First-principles data

## L12 Pt3Ti (space group Pm-3m, #221)
WC results
lowest zone-centre optic mode frequency (negative when imaginary): 103.3 1/cm

## lithium oxide (LiO) (space group P-62m, #189), +1% strain applied along the [1-100] axis
r²SCAN results
average lattice thermal conductivity at room temperature: 8.000 W m-1 K-1
lattice thermal conductivity κ_⊥ (normal to c) at room temperature: 6.967 W m-1 K-1
c-axis lattice thermal conductivity at room temperature: 10.06 W m-1 K-1
average lattice thermal conductivity of the isotopically pure crystal at room temperature: 8.038 W m-1 K-1

## Ba2CuO2I (space group R-3m)
r²SCAN results
CBM effective mass: 0.88 m₀

## Ga2AlAsSb2 (space group P3m1, #156)
GGA-PBEsol results
remark: without LO-TO splitting
ω_max(Γ): 326 1/cm

## intermetallic Hf3TaTi6Ir2 (space group R3m, #160)
r²SCAN+rVV10 results
remark: doubtful: it includes the strain energy of another functional's geometry
formation energy referenced to the R-3m phases of Ta2Ti3Ir and Hf2Ti3Ir: 0.623 meV per atom

## intermetallic Au3Ag (space group Pmm2, #25)
r²SCAN results
lowest zone-centre optic mode frequency (negative when imaginary): 45.28 1/cm

## cadmium tin zinc telluride (CdSnZn2Te4) (space group I-4, #82), -0.75% strain applied along the [001] axis
HSE results
average transverse strain: 0.290 %

## Al3AsSb2 (space group I-4m2), -3.6% biaxial strain in the (001) plane
GGA-PBEsol results
mean atomic volume: 25.9 Å^3/atom

## TeSO6 (space group R-3, #148)
GGA-PBEsol results
lowest zone-centre optic mode frequency (negative when imaginary): 242.1 1/cm
relative permittivity ε_r (electronic contribution, averaged over directions): 6.330
n_∞ (orientational average): 2.516
refractive index difference n_e − n_o: 0.326

## Mn3FeRu2Ni3Ga3 (space group Imm2, #44)
HSE results
magnetic moment per atom: 1.29 μB per atom

## tungsten cobalt germanide (WCoGe) (space group P6_3mc, #186)
HSE results
mean atomic volume: 13.4 Å^3/atom

## intermetallic Al3In5 (space group Amm2, #38)
r²SCAN results
density of electronic states g(E) within roughly 0.4 eV on either side of the Fermi level: 0.441 states/eV per atom
maximum zone-centre phonon frequency ω_max of the modelled cell: 164.0 1/cm